* PtSe2I6 (P-1): rev-vdW-DF2 (remark: doubtful: the gap is so narrow that the bands may be inverted) electron effective mass m* 0.12 m₀
* MgYAu2Zn2 (P-3m1): r2SCAN DOS near E$_{F}$ (about ±0.2 eV) 0.408 states/eV per atom, free-carrier plasma energy averaged over all directions 6.085 eV, in-plane Drude plasma frequency 6.202 eV, c-axis Drude plasma frequency 5.843 eV, mean ρ$_{0}$ × λ over crystal directions 11.17 10⁻¹⁶ Ω m², product of resistivity and electron mean free path in the ab plane 10.63 10⁻¹⁶ Ω m²